Simulation summary

orthorhombic SrMg$_{11}$Ni$_{24}$O$_{36}$ in Cmmm, orthorhombic was studied in r2SCAN+U, where its max. atomic moment equals 1.67 Bohr magnetons, its volume magnetization μ$_{0M}$ equals 0.00 T and its energy change from FM to the most stable non-FM ordering equals -74.5 meV per magnetic atom.
Within r²SCAN, orthorhombic SrSc$_{4}$O$_{6}$ in Cmcm, orthorhombic is found to have an E$_{form}$ of -3.43 eV per atom.
Within r²SCAN, trigonal Mg$_{3}$Te$_{2}$I$_{2}$ in P$\bar{3}$m1, trigonal is found to have a magnetic moment of 0.00 μ_B/atom.
monoclinic CuZnGeO$_{4}$ in P2$_{1}$/c, monoclinic was studied in HSE, where its cell volume per atom equals 11.2 Å³ per atom.
monoclinic Ni$_{3}$Al$_{4}$O$_{9}$ in C2/m, monoclinic was studied in r²SCAN, where its crystal density equals 4.79 g cm⁻³, its E$_{compound}$ − E$_{competing}$ phases equals 34 meV/atom and its E$_{coh}$ equals 5.85 eV per atom.
BaZnS2 in P3121 was studied in HSE, where its calculated smallest direct gap equals 3.86 eV and its calculated fundamental gap including spin–orbit effects equals 3.86 eV.
rhombohedral Ba$_{20}$AgW$_{6}$ReO$_{42}$ in R$\bar{3}$, rhombohedral was studied in r2SCANh, where its cell volume per atom equals 16.2 Å³ per atom.
tetragonal Cs$_{2}$La$_{2}$Ti$_{3}$O$_{10}$ in I4/mmm, tetragonal was studied in r²SCAN, where its magnetic moment equals 0.00 μ_B/atom.
The (0001) surface of Nb2InC MAX phase in P63/mmc was studied in r²SCAN (remark: on the Nb side of (0001), with the saddle 0.45 eV below the gas), where its kinetic barrier to dissociative adsorption of H$_{2}$O gas with the r2SCAN meta-GGA equals 0.00 eV.
Within HSE, B4 zinc(II) oxide is found to have a calculated electronic band gap of 2.52 eV. In experiments on it, the band gap is 3.37 eV (wurtzite, bulk).
orthorhombic Cu$_{2}$CdSiTe$_{4}$ in Pmn2$_{1}$, orthorhombic was studied in r²SCAN, where its E$_{form}$ equals -0.23 eV per atom.
Within the study of adsorption in HSE06 (starting from r2SCAN's structures), a (0001)-oriented surface of hexagonal RuIr$_{3}$Zn$_{12}$ in P$\bar{6}$m2, hexagonal (remark: on one of two sides that nearly tie) is found to have an energy of adsorption of CH$_{3}$ from the Heyd–Scuseria–Ernzerhof (HSE06) functional of 0.86 eV and a HSE06 adsorption energy of C relative to that of CH$_{3}$ of 2.96 eV.
Within r²SCAN, orthorhombic TaIrAu in Pnma, orthorhombic is found to have a magnetic moment of 0.00 μ_B/atom.
Within a calculation of effective masses (r2SCAN on HSE06's structure, without spin-orbit coupling), Si2(CN2)3 in R-3c is found to have an energy separation to the next band at the valence band maximum of 0.53 eV.
Within r²SCAN, K6Li4Ba5Mg5H30 in P1 is found to have an E$_{form}$ of -0.43 eV per atom.
cubic Cs$_{2}$InCrF$_{6}$ in Fm$\bar{3}$m, cubic was studied in r²SCAN, where its calculated smallest direct gap equals 3.55 eV.
Within r2SCAN+U, a (100)-oriented surface of orthorhombic Mg$_{4}$CdV$_{3}$F$_{16}$ in Imm2, orthorhombic is found to have a VBM depth below vacuum of 4.53 eV.
orthorhombic magnesium metaniobate in Pbcn, orthorhombic was studied in r²SCAN, where its G-modulus equals 76 GPa and its Young modulus equals 195 GPa.
HgWS2 in P-6m2 was studied in r²SCAN, where its E$_{form}$ equals -0.65 eV per atom.
Ba2InAsTe2 in Pnma was studied in HSE, where its calculated smallest direct gap equals 1.17 eV and its calculated fundamental gap including spin–orbit effects equals 1.07 eV.
A (110)-oriented surface of tetragonal cadmium germanium nitride in I$\bar{4}$2d, tetragonal was studied in r²SCAN, where its γ$_{surf}$ equals 1.66 J m⁻².
monoclinic SnSi$_{2}$O$_{5}$ in P2$_{1}$/c, monoclinic was studied in HSE, where its E$_{form}$ equals -2.48 eV per atom.
rhombohedral RbGd$_{2}$H$_{2}$S$_{2}$ in R$\bar{3}$m, rhombohedral was studied in r²SCAN, where its incompressibility equals 52 GPa.
A (100)-oriented surface of orthorhombic KBeN in Cmce, orthorhombic was studied in r²SCAN, where its workfunction equals 1.74 eV.